Simulation summary

Q: What does DFT (PBEsol) give for La$_2$Ni$_4$CoSi$_3$ in P$\bar{4}$m2, tetragonal (shear strain of +3.6% between the [100] and [001] directions)?
A: The magnetic moment is 0.21 μB per atom.